DFT results

compound	symmetry	system	functional	remark	result
ThRuSi	P4/nmm	(001) surface	RPBE	-	barrier to splitting gaseous H2 in RPBE 0.35 eV; transition-state energy for splitting H2 in RPBE 0.35 eV; energy of H2's fragments side by side in RPBE -0.10 eV
zinc-blende BePo	F-43m	-	HSE06	-	calculated band gap 2.21 eV
Sn impurity in Al31Ga14In3N48 strained by +2%	-	-	HSE (32% exact exchange)	-	energy over the unstrained binaries 48 meV per cation
Ba3BiO	Pm-3m	(1 0 0) surface plane	r2SCAN+rVV10	-	surface energy 0.46 J/m²
Hf3Be4H	Imm2	-	r²SCAN	-	calculated band gap 0.00 eV
TlPb2BrCl6	P2_1/m	-	HSE06	-	calculated band gap 2.51 eV
ZnGe3AsF	Imma	-	HSE06	-	calculated least direct gap 0.38 eV; density 5.03 g/cm³
Ho2CuAuPb2	P3m1	-	r²SCAN	-	volume 23.2 Å³ per atom
ZnO, doped with 10^18 cm⁻³ Li, grown at 1300 °C with anion share 1 and 10^0 bar of hydrogen, annealed at 800 °C	-	-	HSE (33% exact exchange) defect energies in mass-action equations	hydrogen from H2 or its compound with the anion, whichever gives it the lower chemical potential	Fermi level at 300 K 0.506 eV; log10 of the compensating charge per cm³ 17.49; log10 of the solubility per cm³ 20.74; supersaturation -0.674 eV
Li2MoO4 (lithium molybdate)	Pnma	-	r²SCAN	-	calculated least direct gap 4.84 eV
ZrNb	Pm-3m	(210) surface	r²SCAN	-	surface energy 1.85 J/m²
SrIn2Bi2	P63/mmc	-	r2SCAN+rVV10	-	magnetic moment 0.00 μB per atom
ZnIr2S4	Fd-3m	-	r²SCAN	-	formation energy -0.64 eV per atom
AlGeAsO6	P312	-	r²SCAN	-	density 5.50 g/cm³; energy above competing phases 80 meV/atom; cohesive energy 5.02 eV/atom
LuIrPo	F-43m	-	r2SCAN+rVV10	-	formation energy -0.76 eV per atom
Ni3Ga4	P4/mmm	-	r²SCAN	-	magnetic moment 0.00 μB per atom
MgCd3S3Te on −1.5%-strained Ga3InAs3Sb (cation first)	-	-	VASP (LAK)	positive if it keeps its carrier in the second material	valence band offset 1.68 eV; conduction band offset -0.479 eV
LaBiOSeS	P4/nmm	-	r2SCAN+rVV10	-	magnetic moment 0.00 μB per atom
Hf2Tl	P4/nmm	-	r2SCAN+rVV10	-	density 13.47 g/cm³; cohesive energy 5.15 eV/atom; states at Fermi level 0.86 per eV per atom
RbLuSe2	P6_3/mmc	-	r2SCAN+rVV10	-	density 5.98 g/cm³; energy above competing phases -188 meV/atom; cohesive energy 4.66 eV/atom
ScGa(PO4)2	I-4m2	-	r²SCAN	-	magnetic moment 0.00 μB per atom
Ru4AlSi3	P4/mmm	-	r²SCAN	-	volume 12.5 Å³ per atom
Cs2Cd3Te4	Ibam	-	r²SCAN	-	magnetic moment 0.00 μB per atom
SrAuIn	Pnma	(2 1 0) surface plane	r2SCAN+rVV10	-	surface energy 0.84 J/m²